hydroxylated α-cristobalite SiO2(101) with 4.9 single silanols per nm², reaction O-H* + AlMe3 → O-AlMe2* + CH4 (first ligand exchange), 1.63 nm² slab cell; RPBE//r2SCAN+rVV10 (remark: r2SCAN+rVV10 missed its lab check on barriers); forward reaction barrier from the adsorbed state: 0.41 eV; TS energy vs. separated reactants: 0.19 eV; reverse barrier from the adsorbed products: 1.86 eV